First-principles data

SrLaGaSnO6 [Pc, monoclinic], wavelength: 193, thickness: 2000, diameter: 50, bias: 3, gap: HSE06, bands: semilocal | a photodiode's simulation (drift-diffusion, with HSE06's gap and AMSET on r2SCAN's bands) | photodiode 3 dB bandwidth: 4.68 GHz | photodiode quantum efficiency (QE) at 193 nm: 100 % | bandwidth-efficiency product (BEP): 4.68 GHz | saturation current density J_sat: 588.5 A/cm²
ErMgHg2 [Fm-3m, cubic] | r²SCAN | crystallographic density D_x: 11.15 g/cm³ | Fermi-level density of states: 0.297 per eV per atom